First-principles data

Compound; Symmetry; Functional; Remark; Result
monoclinic HgMg2S3TeZn; #8; PBEsol; -; "mh* (harmonic average over directions) 0.377 mₑ; Hill-averaged shear modulus GH 18.44 GPa; modulus of elasticity (Hill average) 49.77 GPa; largest normal-mode wavenumber at the simulation cell's Brillouin-zone center 338.9 1/cm; formation energy referenced to the I-42m phases of Mg2HgZnS4 and Mg2HgZnTe4 24.71 meV per atom; νH 0.350"
Cs3TeO4Cl; P-43m; PBEsol; doubtful; mh* (harmonic average over directions) 3.777 mₑ
hexagonal AsLiSr; #194; r2SCAN; -; mh* (harmonic average over directions) 0.287 mₑ
trigonal MgPb2SSe2; #156; TPSS; -; mh* (harmonic average over directions) 0.227 mₑ
MgHg2Zn5Te8; P3m1; PBEsol; -; "mh* (harmonic average over directions) 0.129 mₑ; Hill-averaged shear modulus GH 18.50 GPa; modulus of elasticity (Hill average) 48.84 GPa; stiffness matrix element C11 70.69 GPa; stiffness matrix element C12 34.19 GPa"
trigonal Al2As2BP; #156; LDA; -; mh* (harmonic average over directions) 0.251 mₑ
rhombohedral Al2As5BGa2; #160; TASK; -; mh* (harmonic average over directions) 0.178 mₑ
SrGaPO; P3m1; TASK; -; mh* (harmonic average over directions) 0.290 mₑ